First-principles data

| Compound | Space group | Method | Theoretical smallest direct gap [eV] | Theoretical fundamental gap including spin–orbit effects [eV] |
|---|---|---|---|---|
| monoclinic Na2SnS2F2 | C2/m | r2SCAN meta-GGA | 2.34 | 2.20 |